## NiPtW (Imm2)
GGA-PBE results
density of electronic states g(E) within roughly 0.2 eV on either side of the Fermi level: 0.582 states/eV per atom
average Fermi velocity: 4.586 10⁵ m/s

## TaCd2 (Cmmm)
GGA-PBEsol results
density of electronic states g(E) within roughly 0.2 eV on either side of the Fermi level: 0.404 states/eV per atom

## TiIr3Si3Ge (Pm)
GGA-PBEsol results
density of electronic states g(E) within roughly 0.2 eV on either side of the Fermi level: 0.484 states/eV per atom

## Pt6ZnSn (P4/mmm), +1.2% uniaxial strain along [001]
GGA-PBEsol results
density of electronic states g(E) within roughly 0.2 eV on either side of the Fermi level: 0.693 states/eV per atom
energy relative to the unstrained structure: 1.153 meV per atom
uniaxial stress (tension positive): 1.980 GPa

## rock-salt iron mononitride
GGA-PBE results
remark: not the ground state; doubtful
density of electronic states g(E) within roughly 0.2 eV on either side of the Fermi level: 1.309 states/eV per atom
maximum site-projected spin moment: 1.988 Bohr magnetons

## IrSi<sub>4</sub>Ti<sub>3</sub> (Pm), -1.5% uniaxial strain along [100]
LDA results
density of electronic states g(E) within roughly 0.2 eV on either side of the Fermi level: 0.584 states/eV per atom
energy relative to the unstrained structure: 2.473 meV per atom
uniaxial stress (tension positive): -3.669 GPa

## Nb<sub>2</sub>W (Fmmm)
LDA results
density of electronic states g(E) within roughly 0.2 eV on either side of the Fermi level: 0.882 states/eV per atom
average Fermi velocity: 5.814 10⁵ m/s

## Sr2WReO6 (Fm-3m)
GGA-PBE results
density of electronic states g(E) within roughly 0.2 eV on either side of the Fermi level: 0.317 states/eV per atom